Calculated properties

r²SCAN run on double perovskite Sr2InTaO6 finished: density ρ = 7.01 g cm⁻³, energy relative to the most stable decomposition products = -42 meV atom⁻¹, cohesive energy Ec = 6.08 eV/atom
r²SCAN run on LaNb2N4 in Cmcm, no. 63 finished: calculated energy gap = 0.00 eV
r²SCAN run on AlTa3N4 in P63/mmc, (10-12) surface finished: E_vac − EF = 4.98 eV
r2SCAN+U, scaled to measurement run on Li2Cu2Mg2PH4Cl9 in P1, no. 1 finished: Mn²⁺ emission energy (r2SCAN+U) = 1.94 eV
PBEsol run on CaPt3P in P4/nmm finished: formation energy from the elements = -0.88 eV/atom
r2SCAN+rVV10 run on BeGa2O4 in R-3, no. 148 finished: CB to CB+1 separation ΔE at the CBM k-point = 2.64 eV, minimum VB1–VB2 splitting over states near the VBM = 0.00 eV, lowest hole effective mass in any crystal direction = 1.48 m0, highest hole effective mass in any crystal direction = 47.79 m0, energy separation between the VBM and the opposite-spin valence band edge = 0.00 eV, splitting between the top two valence bands at the VBM = 0.08 eV
r²SCAN run on TiSi in P21 finished: calculated energy gap = 0.00 eV [observed: TiSi (Pnma): band gap = 0 eV (metallic, no gap)]
r²SCAN run on SrNiO2(32-51) surface in R-3, no. 148, non-spin-polarized (remark: perhaps lowered by a distortion) finished: surface formation energy = 0.67 J/m²
r²SCAN run on Ho2PdSn6 in Cmmm, no. 65 (remark: 4f moments left out) finished: magnetic moment per atom = 0.00 μB/atom
r²SCAN run on HoTaO4 in P2/c finished: K0 = 164 GPa
r2SCAN+D4 run on Bi2OS2 in P4/nmm, no. 129 finished: magnetic moment per atom = 0.00 μB/atom
r²SCAN run on Li3Ti3V5Co8Si8(100) surface in Pmm2, no. 25, non-spin-polarized (remark: may be polar) finished: surface formation energy = 2.59 J/m²
r2SCAN+rVV10 run on Ni7PtGa16S32 in C2/m finished: formation energy from the elements = -0.72 eV/atom
r²SCAN run on Li24BeZn7P4 in P3m1, (20-21) surface finished: surface formation energy = 0.72 J/m²
r²SCAN run on Hf5Ge4 in Pnma, no. 62 finished: shear modulus = 80 GPa, E-modulus = 201 GPa
r2SCAN+rVV10 run on roquesite (copper indium disulfide), (102) surface finished: surface formation energy = 0.71 J/m²
HSE06 run on Tl2MoO6 in Aea2, no. 41 finished: calculated energy gap = 1.40 eV
HSE06 run on ordered In0.875Al0.125As in P-42m, no. 111 finished: calculated energy gap = 0.71 eV
r²SCAN run on FeNiB2 in Pmmn, no. 59 finished: volume = 7.9 Å3/atom
r2SCAN+U run on MgFe2O3 in P-1, no. 2 finished: shear modulus = 84 GPa, E-modulus = 217 GPa
HSE06 run on LiAl2AsS2 in I-4m2 finished: calculated energy gap = 2.80 eV
r²SCAN run on Ca2ZnGa in Fm-3m, no. 225 finished: volume = 24.3 Å3/atom
r²SCAN run on InWMoO4 in P1, no. 1 finished: K0 = 48 GPa
r²SCAN run on Ag8MgAl7O16 in C2/m, no. 12 finished: K0 = 169 GPa
r²SCAN run on BaGe2O3 in R32, no. 155 finished: magnetic moment per atom = 0.00 μB/atom
the study of a defect in HSE06 (with r2SCAN's lattice and size correction) run on cubic boron monoarsenide, interstitial H finished: HSE06 donor ionization energy = 1.07 eV, ionisation energy of the defect's deepest level with respect to the nearer band edge (HSE06) = 0.76 eV
r²SCAN run on NiPt2Ag in R-3m, no. 166 finished: calculated energy gap = 0.00 eV
HSE06 run on ordered RaSrTa1.5Nb0.5O7 in Pmm2, no. 25 finished: formation energy from the elements = -3.08 eV/atom
r²SCAN run on Li2Co5O10 in C2/m, no. 12 finished: K0 = 92 GPa
r2SCANh run on La8Ga16O35Se in Cm, no. 8 finished: calculated energy gap = 3.43 eV
r2SCAN+rVV10 run on Sr3CuSbTe2 in P63/mmc, no. 194 finished: K0 = 44 GPa
a learned potential, on a structure that the potential relaxed and DFT didn't run on TlMgHgNbO6 in R3, no. 146 finished: volume after relaxation with a machine-learning interatomic potential instead of DFT = 11.98 Å3/atom, energy of formation ΔEf from a machine-learned interatomic potential at the geometry optimized with that potential rather than DFT = -1.896 eV/atom, energy relative to competing phases from a machine-learning potential, on a geometry optimized with the potential but not with DFT = 64 meV atom⁻¹